DFT results

Within LDA, NiAs-type aluminum arsenide in #194 is found to have a density of states within about 0.4 eV of the Fermi level of 0.224 states/eV per atom. Mo substituting for W in TaV2W2Si10 in I4/mmm (25% Mo) was studied in HISS, where its density of states within about 0.4 eV of the Fermi level equals 0.217 states/eV per atom.